First-principles data

formula & space group & case & method & result \\
\hline
SnSi3CGe3 & Amm2 & -1% uniaxial strain along [010] & PBEsol & longest Ge bond length in the first coordination shell 2.653 Å \\
CsRbGe2Cl6 & Pm & uniaxial strain ε = +0.8% along [100] & PBEsol & longest Ge bond length in the first coordination shell 2.338 Å; average strain perpendicular to the loading direction -0.249 % \\
SnGeSi & Imm2 & - & r2SCAN & longest Ge bond length in the first coordination shell 2.610 Å \\
orthorhombic ZnGeN2 & Pna21 & -1.5% biaxial strain in the (001) plane & PBEsol & longest Ge bond length in the first coordination shell 1.864 Å \\
GeSi3 & C2 & ε_biax = -3% in the (001) plane & PBEsol & longest Ge bond length in the first coordination shell 2.441 Å; out-of-plane strain ε_⊥ for the (001) orientation 2.035 % \\
Ge3Si2C7 & Cm & +1.2% biaxial strain in the (100) plane & PBE & longest Ge bond length in the first coordination shell 2.647 Å; out-of-plane strain ε_⊥ for the (100) orientation 0.384 % \\
SnGeO4 & Cmmm & at 5 GPa & PBEsol & longest Ge bond length in the first coordination shell 1.934 Å; volume change -2.192 % \\
Ru2GeSi & P21 & ε_biax = -3% in the (001) plane & PBEsol & longest Ge bond length in the first coordination shell 3.035 Å; out-of-plane strain ε_⊥ for the (001) orientation 3.979 % \\